At the AM05 level, the (010) surface of InGaAsP (Pmc21) (14.3 Å film) shows an electron affinity of 3.91 eV.
At the DFT (PBEsol) level, a (101) thin film of GeO2 (~7 Å thick, outermost O replaced by S) shows an electron affinity of 5.21 eV.
According to HSE06@PBE, a hexagonal CsMgCl3(11-20) slab (P63/mmc) (t_film = 7.5 Å) has an electron affinity of 1.78 eV.
At the DFT (PBE) level, a tetragonal YSc3InN5(110) slab (I4mm) (t_film = 9.2 Å) shows an electron affinity of 2.79 eV.